DFT results

compound	symmetry	case	theory	remark	result
Si(110), with one H on each top Si atom	-	reaction PH3 → PH2* + H* (opening one of the surface's Si-Si bonds), 1.25 nm² cell, gas at 10 Pa	transition-state theory on ωB97M-V//r2SCAN+rVV10	r2SCAN+rVV10 missed its lab check on sticking probabilities; the product can fall back, so it assumes a further step that takes 1 s	log10 of the net rate per site in s⁻¹, ignoring competing reactions (150 °C) -21.5; log10 of the net rate per site in s⁻¹, ignoring competing reactions (250 °C) -17.0; log10 of the net rate per site in s⁻¹, ignoring competing reactions (350 °C) -14.0; log10 of the net rate per site in s⁻¹, ignoring competing reactions (450 °C) -12.7
non-crystalline SiO2 carrying 4.1 OH per nm² of surface	-	C atom (in C4H10Al; bonded to 2 H, C and Al; one of 2 alike) of reacted AlEt3 (split into C4H10Al (on O) and C2H5 (on Si)), coverage 0.69 × 10¹⁴ cm⁻²	HSE06 ΔSCF on r2SCAN+rVV10 geometries	its lab check passed, but had no case like this; one small patch, and a learned potential made the glass; the surface is metastable, as it has a lower form; other products may be lower	core-level C 1s binding energy (from the vacuum level of the adsorbate-free surface, calibrated to one measured line) 289.33 eV
reaction Mo((CH3)3CN)2(N(CH3)2)2* → Mo((CH3)3CN)2(N(CH3)2)* + N(CH3)2* on Mo(110)	-	-	RPBE//rev-vdW-DF2	this method puts whole depositions too far uphill	reaction energy (each species adsorbed separately) -1.15 eV
polar orthorhombic (Pca21) ZrO2 with Ti on 6.25% of the cation sites	-	(001) film at -2% biaxial strain, one quasi-random Zr30Ti2O64 cell, single domain, axis 1 the long one and 3 along the polarization as counted from fluorite	DFT-LDA	not checked against measurements	piezoelectric constant e33 -1.17 C/m²; piezoelectric constant e31 -0.79 C/m²; piezoelectric constant e32 -1.98 C/m²; piezoelectric constant e15 -0.06 C/m²; piezoelectric constant e24 0.97 C/m²
bilayer PtS2 in antiparallel alignment as it slides from the AbC AcB to the AbC BaC configuration	-	out-of-plane pressure of 2 GPa, stacking labeled bottom to top, anions in uppercase	DFT-LDA	the same calculation in r2SCAN+rVV10 missed its lab check	width of a shear domain wall (Frenkel-Kontorova model) 2.18 nm
F2 adsorbate on a clean amorphous InGaZnO4 substrate	-	not dissociated, surface concentration 0.86E14 cm-2	rev-vdW-DF2//r2SCAN+rVV10	not checked against measurements; one small patch, and a learned potential made the glass; at best metastable, as a reacted form is lower in r2SCAN+rVV10	adsorption energy (negative if bound) -0.14 eV
the gas-phase dissociation Ti(MeCp)I3⁺ (rearranged) → Ti(MeCp)I2 + I⁺	-	-	ωB97M-V//ωB97X-D3(BJ)	not checked against measurements; far from the other functionals; includes a large, rough spin-orbit shift	dissociation energy at 0 K 3.93 eV
[Hg(NH3)(OH)(H2O)2]+ in aqueous media	-	distorted seesaw, singlet	B3LYP-D4/C-PCM with no outer waters	-	highest harmonic wavenumber 3845 cm-1
the gas-phase dissociative ionization e⁻ + Ru(C6H6)(chd) → Ru(C6H6)⁺ + chd + 2 e⁻	-	chd: 1,3-cyclohexadiene	B2GP-PLYP-D3(BJ)//ωB97X-D3(BJ)	not checked against measurements	thermochemical threshold energy at 0 K 10.39 eV
the gas-phase dissociative ionization e⁻ + SbCl3(OH2) → SbCl2(OH2) + Cl⁺ + 2 e⁻	-	-	CCSD(T)//ωB97X-D3(BJ)	not checked against measurements	thermochemical threshold energy at 0 K 16.31 eV
surface reaction SiH2I(a) → SiHI(a) + H(a) on the Si termination of hexagonal MoSi2(10-11)	-	-	optB88-vdW//rev-vdW-DF2	not checked against measurements; the surface itself rearranges	reaction energy (each species adsorbed separately) -0.56 eV
gas-phase dissociative ionization e⁻ + SiCl2(OSiMe3) → SiCl(OSiMe3)⁺ + Cl + 2 e⁻	-	-	B2GP-PLYP-D3(BJ)//ωB97X-D3(BJ)	not checked against measurements	thermochemical threshold energy at 0 K 11.40 eV
Te interstitial within a freestanding 2H-WTe2 monolayer	-	-	r2SCAN+rVV10	an unsure charge correction; such values missed their lab check	transition level above valence band (-1/-2) 1.72 eV; transition level below conduction band (-1/-2) -0.54 eV; transition level relative to the vacuum level (-1/-2) -3.16 eV
surface reaction Ni(CH2CHCH2)2_ads → Ni(CH2CHCH2)_ads + CH2CHCH2_ads over Ni(111)	-	-	RPBE//rev-vdW-DF2	this method puts whole depositions too far uphill	reaction energy (each species adsorbed separately) -0.51 eV
wurtzite Al0.75Sc0.25N with Ga on 16.7% of the cation sites	-	stress-free, one quasi-random Al28Sc12Ga8N48 cell	r2SCAN+rVV10	-	mean Born effective charge of Al (perpendicular to c) 2.61 e; mean Born effective charge of Al (along c) 2.72 e; mean Born effective charge of Ga (perpendicular to c) 2.65 e; mean Born effective charge of Ga (along c) 2.78 e; mean Born effective charge of Sc (perpendicular to c) 3.00 e; mean Born effective charge of Sc (along c) 3.26 e
gaseous ReF6	-	name: rhenium hexafluoride	PBE0-D3(BJ)//ωB97X-D3(BJ)	not checked against measurements	vertical ionization energy 11.28 eV; adiabatic ionization energy 10.98 eV; vertical electron affinity 3.88 eV; adiabatic electron affinity 4.21 eV; anion vertical detachment energy 4.77 eV
Si at the Σ11 (113)[1-10] symmetric tilt grain boundary in fcc Cu	-	substituted for Cu, areal solute concentration 4.72 atoms/nm²	PBEsol + Landauer transport	the same calculation in r2SCAN missed its lab check on pure metals' clean boundaries; may not be converged	specific resistance added to the clean boundary's 0.18 fΩ m²; specific resistance 0.245 fΩ m²; mean electron reflection probability 21.8 %; Landauer conductance per area 0.8887 ×10¹⁵ S/m²
zinc-blende SiGe	-	complex of phosphorus incorporated on the germanium sublattice and phosphorus incorporated on the silicon sublattice, ordered alloy, charge state 0	r²SCAN	such values missed their lab check; one k-point can split like atoms by about 0.3 eV	initial-state Ge 2p binding-energy shift from the perfect crystal (mean over 3 atoms 3.1 Å from the defect's centre) 0.20 eV; initial-state Ge 2p binding-energy shift from the perfect crystal (mean over 2 atoms 4.0 Å from the defect's centre) 0.09 eV; initial-state Ge 2p binding-energy shift from the perfect crystal (one atom 4.9 Å from the defect's centre) -0.09 eV; initial-state Ge 2p binding-energy shift from the perfect crystal (mean over 2 atoms 5.0 Å from the defect's centre) -0.12 eV
aqueous conversion of [Zn(C2H4NO2)(H2O)4]⁺ (octahedral, singlet, ligand bound by 1 amine N and 1 carboxyl O) to [Zn(C2H4NO2)(H2O)2]⁺ (tetrahedral, singlet, ligand bound by 1 amine N and 1 carboxyl O)	-	balanced by liquid water; ligand, in any protonation state: glycinate	PBE0-D3(BJ)/SMD//B3LYP-D4 with no outer waters	not checked against measurements	standard Gibbs energy change at 25 °C 12.2 kJ/mol
polar o-phase of Hf0.5Zr0.5O2 (Pca2₁)	-	-3% biaxial strain relative to the polar phase's (111) plane, lowest-energy orientation for this phase, one Hf16Zr16O64 SQS cell	GGA-PBEsol	not checked against measurements	shortest edge of the pseudocubic cell 4.992 Å; middle edge of the pseudocubic cell 5.005 Å; longest edge of the pseudocubic cell 5.171 Å
non-crystalline Al2O3 with 7.2 surface OH groups per square nanometer	-	Mo(CO)6 adsorbed on a full inhibitor layer of 1,2,4-triazole (bound by triazole + OH* → C2H2N3* + H2O; 2.7 per nm²), 1.11 nm² surface unit cell	HSE06-D3(BJ)//r2SCAN+rVV10	not checked against measurements; one patch of a glass that a learned potential made; the slab has a lower form	molecular adsorption energy (negative if bound) -0.85 eV
gaseous Cu(nacnac)(CO)	-	name: carbonyl(N,N'-dimethyl-2,4-pentanediiminato)copper	ωB97M-V//ωB97X-D3(BJ)	not checked against measurements; more diffuse functions might bind the anion more; the ion is at best metastable	adiabatic electron affinity -0.26 eV; anion vertical detachment energy 0.01 eV
CH3CCH* dissociation to CH2CCH* + H* on the TiN(100) surface exposing both N and Ti	-	-	harmonic transition-state theory on rev-vdW-DF2	this method missed its lab check on barriers	log10 of the forward rate constant in s⁻¹ (200 °C) 3.6; log10 of the forward rate constant in s⁻¹ (300 °C) 5.4; log10 of the forward rate constant in s⁻¹ (400 °C) 6.7; log10 of the backward rate constant in s⁻¹ (300 °C, per site at unit coverages) 4.8; log10 of the reaction probability per collision from the gas (300 °C) -6.8
ruthenium(III) iodide	No. 59	-	RPBE//rev-vdW-DF2	not checked against measurements	harmonic free energy of formation at 200 °C (from solid Ru and I2 gas at 1 bar) 0.250 eV/atom; harmonic free energy of formation at 300 °C (from solid Ru and I2 gas at 1 bar) 0.310 eV/atom; harmonic free energy of formation at 400 °C (from solid Ru and I2 gas at 1 bar) 0.368 eV/atom
amorphous In-Zn oxide (In:Zn = 1:5)	-	nearest metal to an H on metal at interstitial H (charge -1)	HSE06 ΔSCF on r2SCAN geometries	not checked against measurements; a learned potential made the glass; most sites probably have a lower form	scatter (1σ) of the core-level Zn 2p binding-energy shift (over 8 sites where that is Zn) 0.30 eV
clean Ru(0001)	-	reaction AlCl3 → AlCl2* + Cl* at a full inhibitor layer of (dimethylamino)trimethylsilane (bound by SiMe3(NMe2) → SiC5H14N* + ½ H2; 1.9 per nm²), less one molecule per cell,, 1.57 nm² slab cell, gas phase at 10 Pa	transition-state theory on optB88-vdW//r2SCAN+rVV10	not checked against measurements; an unconfirmed saddle; the product can fall back, so it assumes a further step that takes 1 s; with estimated vibrations	log10 of the net rate per site in s⁻¹, ignoring competing reactions (150 °C) 1.8; log10 of the net rate per site in s⁻¹, ignoring competing reactions (250 °C) 1.6; log10 of the net rate per site in s⁻¹, ignoring competing reactions (350 °C) 1.4
adsorbed N2O on β-Si3N4(0001) with surface densities of 6.0 nm⁻² OH and 6.0 nm⁻² NH	-	not dissociated, surface concentration 0.67E14 cm-2	HSE06-D3//r2SCAN+rVV10	not checked against measurements; the surface is metastable, as it has a lower form	adsorption energy (negative if bound) -0.26 eV
amorphous 1:3:6 indium-gallium-zinc oxide	-	O atom (bonded to 1 In and 3 Zn; 3.27 Å from the defect) at an O vacancy holding one H (charge +1; as H on metal; the missing O was bonded to 1 In and 2 Zn; nearest metals Zn at 1.9 Å, In at 2.1 Å, Zn at 2.4 Å, Zn at 3.0 Å and Zn at 3.0 Å)	HSE06 on r2SCAN geometries	such values missed their lab check; a learned potential made the glass	quadrupole coupling C_Q of ¹⁷O 1.92 MHz
wurtzite gallium nitride	-	antimony incorporated on the gallium sublattice, charge state +2, free-carrier scattering neglected, defect concentration 1 × 10²⁰ cm⁻³, directionally averaged	r2SCAN + T-matrix and Boltzmann transport	this method missed its lab check on dopants that give free carriers	lattice thermal conductivity at 300 K (with only the defect's mass change) 163 W/(m K)
TiSi2	Cmcm	Ti vacancy	PBEsol + transition-state theory with r2SCAN vibrations	the same calculation in r2SCAN missed its lab check on diffusion in compounds; a lower path may exist	log10 of the defect's own diffusion coefficient in cm²/s at 300 °C (along a) -34.3
gas-phase reaction Ba(OiPr)2 → Ba(OH)(OiPr) + propene	-	-	transition-state theory on ωB97M(2)//PBE0-D3(BJ)	not checked against measurements	log10 of the high-pressure rate constant in s⁻¹ (200 °C) -15.0; log10 of the high-pressure rate constant in s⁻¹ (300 °C) -10.0; log10 of the high-pressure rate constant in s⁻¹ (400 °C) -6.5
aqueous-phase [VF6]−	-	singlet with an octahedral ligand arrangement	B3LYP-D4/C-PCM with no outer waters	-	zero-point energy 34.4 kJ/mol; harmonic wavenumber of the symmetric stretch of the bonds to V 656 cm-1; coordination number of V 6